{"formula": "γ-Si₃N₄", "sg": "Fd-3m", "xc": "PBE+D3(BJ)", "computed band gap [eV]": 3.36, "experiment": "band gap = 5.05 eV (γ, spinel, direct)"}
{"formula": "HgSiBi2", "sg": "P3m1", "xc": "DFT (r2SCAN)", "computed band gap [eV]": 0.00}
{"formula": "VMo₂CrN₄", "sg": "P-6m2", "case": "fixed TaMo₂CrN₄ cell", "xc": "DFT (PBE)", "remark": "doubtful", "computed band gap [eV]": 0.00}
{"formula": "ZnSiSb₂", "sg": "R3m", "case": "fixed ZnSiBi₂ cell", "xc": "revPBE", "computed band gap [eV]": 0.00}
{"formula": "PtPbSi", "sg": "F-43m", "xc": "optB88-vdW", "computed band gap [eV]": 0.00}
{"formula": "CdZnCl₄", "case": "two-dimensional (2D) nanosheet, fixed MgZnCl₄ cell", "xc": "DFT (PBE)", "computed band gap [eV]": 4.32}
{"formula": "TiTa₇Al₂C₆", "sg": "P3m1", "case": "under biaxial strain of -1% in the (0001) plane", "xc": "DFT (PBEsol)", "computed band gap [eV]": 0.00}
{"formula": "Zn₄SeS₃", "sg": "P-43m", "case": "at a pressure of 10 GPa", "xc": "rSCAN", "computed band gap [eV]": 2.74}